Calculations on the band of the bend of CH bonded to C and Si (the 2nd highest in wavenumber of 3 such; one mode per cell) at the reacting site after the step C2H2(g) → C2H2* (at the two atoms of one dimer (bare Si and bare Si)) on otherwise H-covered Si(001)-2×1 (2.4 nm² cell) with rev-vdW-DF2 (remark: not checked against measurements; the product may have lower forms) yield an integrated IR absorption intensity per cell, polarised along the surface normal of 0.0 km/mol.

With rev-vdW-DF2, we obtain for the band of the rock of CH3 bonded to N (the 2nd highest in wavenumber of 4 such; one mode per cell) at the reacting site after the step O-H* + SiMe2(NMe2)2 → O-SiMe2(NMe2)* + HNMe2 on hydroxylated α-cristobalite SiO₂(101) (single silanols, 4.9 OH/nm²) (in-plane cell area of 1.6 nm²) (remark: not checked against measurements; the product may have lower forms) an integrated IR absorption intensity per cell, polarised along the surface normal of 5.5 km/mol.